Computed values

| Compound | Space group | Functional | Remark | Heat of formation [eV per atom] | measured |
|---|---|---|---|---|---|
| Bi2Se3 | P-3m1, No. 164 | r2SCAN+D3(BJ) | - | -0.43 | Bi2Se3 (R-3m): formation enthalpy = -33.5 kcal/mol, or -0.291 eV/atom (298 K, high-temperature calorimetry) |
| In2GaAlAs4 | I-4 | SCAN | doubtful: it includes the strain energy of another functional's geometry | -0.40 | - |
| SnGeSiO6 | P312, No. 149 | N12 | doubtful: it includes the strain energy of another functional's geometry | -2.05 | - |
| LaSc2Zn | P4/mmm | MS-PBEl | - | -0.16 | - |
| V2S3Se | Pm, No. 6 | r2SCAN meta-GGA | doubtful: it includes the strain energy of another functional's geometry | -0.98 | - |
| LiSc2AuO2Te2 | P-4m2, No. 115 | DFT (PBEsol) | - | -1.86 | - |
| NbAl | P2_1/m, No. 11 | rev-vdW-DF2 | - | -0.29 | - |
| Na2TiF6 | P-62m, No. 189 | BLYP | - | -3.10 | - |
| CsGeSe3 | P-1, No. 2 | DFT (PBEsol) | - | -0.63 | - |
| BaCaTiSnO6 | F-43m | MS2 | - | -2.84 | - |
| Ba3ZnCdSb4 | Cm, No. 8 | HSE06 hybrid DFT | - | -0.90 | - |
| In4AlP2As3 | R3m, No. 160 | HSE06 hybrid DFT | doubtful: it includes the strain energy of another functional's geometry | -0.39 | - |
| CsNO2 | Amm2, No. 38 | RPA@r2SCAN | - | -0.98 | CsNO2 (cubic, Pm-3m): formation enthalpy = -369.4 kJ/mol, or -0.9571 eV/atom (298 K) |
| Ba2MgO3 | Immm, No. 71 | WC | doubtful: it includes the strain energy of another functional's geometry | -2.36 | - |
| LaRh2B2N | I4/mmm, No. 139 | DFT-LDA | doubtful: it includes the strain energy of another functional's geometry | -1.09 | - |
| SrBiO3 | R-3, No. 148 | DFT (PBEsol) | - | -1.88 | - |
| CuHg2GaTe2S2 | P1, No. 1 | r2SCAN meta-GGA | - | -0.35 | - |
| Fr2Mn2Br5Cl | Amm2, No. 38 | r2SCAN+rVV10 | not the ground state | -1.83 | - |
| HfNbWC2 | R3m, No. 160 | HSE06 hybrid DFT | - | -0.59 | - |
| LiMgPtSb | F-43m | TM | - | -0.59 | - |
| ZrTiCSe | R3m, No. 160 | DFT-LDA | - | -1.27 | - |
| W2B | I4/mcm, No. 140 | PET-OMat-S (machine-learned potential) | - | -0.25 | formation enthalpy = -66.9 kJ/mol (tetragonal, 298 K) |
| CaSn2Br6 | R-3m, No. 166 | SOGGA | doubtful: it includes the strain energy of another functional's geometry | -1.30 | - |
| V2Ni | Fmmm, No. 69 | HSE06 hybrid DFT | - | -0.11 | - |
| Ba2CdAl2O6 | C2/m, No. 12 | HSE06 hybrid DFT | - | -2.40 | - |
| PtNiCuAl3 | P3m1, No. 156 | DFT-LDA | - | -0.65 | - |
| HgSn2Se2Te | P3m1, No. 156 | HSE06 hybrid DFT | doubtful: it includes the strain energy of another functional's geometry | -0.25 | - |
| In5Ga2Sb3As4 | R3m, No. 160 | r2SCAN meta-GGA | - | -0.29 | - |
| MgMnPt4Au2N2 | I4/mmm, No. 139 | DFT (PBEsol) | not the ground state | 0.00 | - |
| AgHg2AlSe4 | I-42m, No. 121 | r2SCAN meta-GGA | - | -0.49 | - |
| MoTa4NbC6 | P3m1 | PET-MAD-S 1.6 (machine-learned potential) | - | -0.59 | - |
| SrLuCuSe3 | Cmcm, No. 63 | r2SCAN+SOC | - | -1.75 | - |